{"compound": "InGaZnO4", "space_group": "P2/m", "system": "W on In's site, Ga and Zn ordered in rows, charge +1, spin 1, on the In site with 6 O at a mean 2.19 Å, about C2h symmetry, nucleus: O with 1 Ga at 1.96 Å and 3 In at 2.19 to 2.23 Å, 3.94 Å from the atom with the most spin, mean of 4 alike", "method": "DFT-HSE06", "remark": "sensitive to the k-mesh", "net p spin on the atom (in its PAW sphere) [electrons]": 0.003}
{"compound": "monoclinic hafnium(IV) oxide", "system": "lithium-yttrium pair (Li_i–Y_Hf), charge -1, spin 1/2, about C1 symmetry, nucleus: Hf with 7 O at 2.05 to 2.26 Å, 5.62 Å from the atom with the most spin", "method": "r2SCAN on HSE06 geometries", "remark": "hardly checked against measurements for such a metal; this charge is never the stable one; the orbital term is left out, and may be large; the isotropic part lacks core polarization", "isotropic ¹⁷⁷Hf hyperfine coupling a [MHz]": 15.8, "axial ¹⁷⁷Hf hyperfine coupling b (A∥ = a + 2b) [MHz]": -0.44}
{"compound": "zircon-type hafnium(IV) silicate", "system": "titanium-nitrogen pair (Ti_Hf–N_O), charge 0, spin 1/2, about Cs symmetry, nucleus: O with 1 Si at 1.62 Å, 1 Hf at 2.09 Å and 1 Ti at 2.26 Å, 2.75 Å from the atom with the most spin, mean of 2 alike", "method": "DFT-HSE06", "net p spin on the atom (in its PAW sphere) [electrons]": 0.010}
{"compound": "gaseous SiFCl3", "system": "name: trichlorofluorosilane", "method": "G0W0@ωB97X-D3(BJ)//ωB97X-D3(BJ)", "binding energy of occupied level 1 (counted from the highest, with levels of like energy grouped) [eV]": 12.4, "binding energy of occupied level 2 (counted from the highest, with levels of like energy grouped) [eV]": 12.7, "binding energy of occupied level 3 (counted from the highest, with levels of like energy grouped) [eV]": 13.4, "binding energy of occupied level 4 (counted from the highest, with levels of like energy grouped) [eV]": 13.7, "binding energy of occupied level 5 (counted from the highest, with levels of like energy grouped) [eV]": 14.9, "binding energy of occupied level 6 (counted from the highest, with levels of like energy grouped) [eV]": 17.0}